When MnFe₆Pt₂Ni in P4mm is calculated with PBEsol (remark: doubtful), the heat of formation is -0.03 eV/atom.